Calculated properties

When Cs2NaCrBr6 (space group P-3m1) is calculated with r2SCAN+rVV10, the D_calc is 4.20 g/cm^3, the energy relative to competing phases is 7 meV per atom and the E_coh per atom is 3.19 eV/atom.

When vanadium(II) bromide (VBr2) (space group P-3m1) is calculated with r2SCAN+U+rVV10, the atomic volume is 25.6 Å³ per atom.

We ran HSE on Cu4NbS4Cl (space group P21) and found that its calculated minimum direct energy gap is 2.60 eV.

We ran r2SCAN+U on Rb2NiFeO4 (space group I-4) and found that its largest local moment is 3.62 Bohr magnetons, its saturation magnetization is 0.18 T and its ferromagnetic stabilization energy relative to the lowest competing magnetic order is -327 meV per magnetic atom.

We ran r2SCAN+rVV10 on K2PtAs2 (space group Cmcm) and found that its E_form is -0.42 eV/atom.

We ran r²SCAN on (SOCl2)2(Cl2) (space group C2/m) and found that its total magnetic moment per atom is 0.00 μB/atom.

When Cs2CrF4 (space group P21/c) is calculated with r2SCAN+U+rVV10 (remark: the magnetic order is undecided), the largest local moment is 3.00 Bohr magnetons, the saturation magnetization is 0.00 T and the ferromagnetic stabilization energy relative to the lowest competing magnetic order is 0.0 meV per magnetic atom.

We ran r²SCAN on Ni4O5 (space group P-3m1) and found that its largest local moment is 1.64 Bohr magnetons, its saturation magnetization is 0.05 T, its magnitude of the spin polarization at the Fermi level is 26 % and its ferromagnetic stabilization energy relative to the lowest competing magnetic order is -52 meV per magnetic atom.

We ran r²SCAN on WFeC (space group Pnma) (no spin) and found that its atomic volume is 10.1 Å³ per atom.

When IrBi2 (space group P21/c) is calculated with r²SCAN, the total magnetic moment per atom is 0.00 μB/atom.

We ran GGA-PBE on CuPtF6 (space group P-1) and found that its total magnetic moment per atom is 0.12 μB/atom.

When LiFe2Ni6Ge4 (space group P6/mmm) (double counting: fixed, kelvin: 600) is calculated with PBEsol+DMFT at 600 K with a fixed double counting, paramagnetic, the DMFT-calculated electronic gap of the paramagnet is 0.0 eV, the largest screened local moment along one axis from paramagnetic DMFT is 2.6 Bohr magnetons and the largest instantaneous local magnetic moment along one axis from DMFT is 2.84 Bohr magnetons.